DFT results

| Formula | System | Method | Remark | Result |
|---|---|---|---|---|
| β-Si3N4(0001) with 6.0 NH2 and 6.0 NH per nm² | band of the antisymmetric Si-C stretch of CH3 bonded to Si (mixed with the rock of CH3 bonded to Si; skeletal bend at Si bonded to two C and two N; the higher in wavenumber of 2 such; one mode per cell) at the reacting site after the step N-H* + SiMe3(NMe2) → N-SiMe2(NMe2)* + CH4, 1.5 nm² cell | rev-vdW-DF2 | not checked against measurements; the product may have lower forms | infrared intensity (per cell, field normal to the surface) 8.2 km/mol |
| alpha-cristobalite SiO₂ (101) surface carrying 4.9 × 10¹⁴ single silanols/cm² | band of the rock of CH3 bonded to Si (mixed with the antisymmetric Si-C stretch of CH3 bonded to Si; the 2nd highest in wavenumber of 3 such; 2 modes per cell) at the reacting site before the step O-SiMe3* + SiH2Cl2 → O-SiH2Cl* + SiMe3Cl (earlier: SiMe3(NMe2) binds at O-H and loses NMe2 as HNMe2), computational cell 1.6 nm² in area | r2SCAN+rVV10 | such values missed their lab check in r2SCAN+rVV10 | harmonic wavenumber (intensity-weighted mean) 762 cm-1; harmonic wavenumber with D in place of H 621 cm-1 |